First-principles data

According to harmonic transition-state theory on rev-vdW-DF2, the step in which adsorbed CH₃NC(CH₃)NCH₂ and adsorbed O react to give adsorbed CH₃NC(CH₃)NCH and adsorbed OH on Ru(101̄1) (remark: this method missed its lab check on barriers) has a log10 of the forward rate constant in s⁻¹ (200 °C, per site at unit coverages) of 0.3, a log10 of the forward rate constant in s⁻¹ (300 °C, per site at unit coverages) of 2.6, a log10 of the forward rate constant in s⁻¹ (400 °C, per site at unit coverages) of 4.2 and a log10 of the backward rate constant in s⁻¹ (300 °C, per site at unit coverages) of 3.0.